Computed values

At the PET-OMat-S (machine-learned potential) level, TaNb3Mo4 (Pmmm) shows a lowest Γ-point phonon frequency excluding acoustic modes (imaginary reported as negative) of 83.98 1/cm.
At the PET-OMat-S (machine-learned potential) level, CuS (P63mc) shows a lowest Γ-point phonon frequency excluding acoustic modes (imaginary reported as negative) of 22.33 1/cm.
According to r2SCAN+D3(BJ), Cu2VS4 (P-42m) (+2.4% biaxial strain in the (001) plane, other dimensions held) has a lowest Γ-point phonon frequency excluding acoustic modes (imaginary reported as negative) of 83.36 1/cm.
According to HSE06, hexagonal VNiP2 (P6_3/mmc) has a lowest Γ-point phonon frequency excluding acoustic modes (imaginary reported as negative) of 134.9 1/cm.
At the PBEsol level, monoclinic Ba6SSe3Te2 (C2/m) shows a lowest Γ-point phonon frequency excluding acoustic modes (imaginary reported as negative) of 39.55 1/cm, a mean clamped-ion dielectric constant of 5.728, a lattice thermal conductivity (κxx + κyy + κzz)/3 at room temperature of 2.485 W/(m K), an isotopically pure lattice thermal conductivity κ_pure at room temperature, averaged over x, y and z of 2.501 W/(m K) and a zero-frequency electronic refractive index (directional average) of 2.393.
At the PBEsol level, trigonal Ga3InN3As (P3m1) shows a lowest Γ-point phonon frequency excluding acoustic modes (imaginary reported as negative) of 54.14 1/cm.
At the MACE-MPA-0 (machine-learned potential) level, monoclinic Mo5Sc (C2/m) shows a lowest Γ-point phonon frequency excluding acoustic modes (imaginary reported as negative) of 118.8 1/cm.
According to r2SCAN, orthorhombic Pd3Nb2 (Immm) (uniaxial strain ∥ [010]: +3%, transverse dimensions constant) has a lowest Γ-point phonon frequency excluding acoustic modes (imaginary reported as negative) of 77.74 1/cm.